Simulation summary

formula	case	functional	remark	result
nitrogen on the oxygen site near the interface of a-HfO₂ on a-In₃GaZn₂O₈	d = 0.5 Å from interface 1 into a-HfO₂, first shell 2 Hf / 1 In / 1 Zn	HISS	one site in one model; a metastable level in HSE06; the same calculation in HSE06 missed its lab check	transition level above valence band of amorphous In3GaZn2O8 (0/-1) 1.33 eV
nitrogen on the oxygen site near the interface of a-Al₂O₃ on a-In₃GaZn₂O₈	depth in a-In₃GaZn₂O₈ = 0.1 Å, relative to interface 1	HSE06	one site in one model; the glass itself may hold the carrier; includes a wider rearrangement of the stack; an unsure charge correction; its depth differs with its charge; this method missed its lab check	transition level above valence band of amorphous In3GaZn2O8 (+4/+3) 1.96 eV; transition level above valence band of amorphous In3GaZn2O8 (+4/-1) 2.06 eV; transition level above valence band of amorphous In3GaZn2O8 (+3/-1) 2.08 eV